We ran DFT (PBEsol) on Ge4Pt3Si (space group Pm, #6) and found that its volume is 18 Å³/atom.
We ran MACE-MPA-0 (machine-learned potential) on Mg7Pt3 (space group Im-3m, #229) and found that its volume is 20 Å³/atom.
We ran PET-OMAD-S (machine-learned potential) on ordered In0.25Ga0.75As0.75Sb0.25 (space group P3m1, #156) and found that its volume is 26 Å³/atom.
When Ir2Ti2Zn (space group P4/mbm, #127) (on the lattice of Hf2Ir2Zn) is calculated with PBEsol+DMFT, the calculated band gap is 0.0 eV.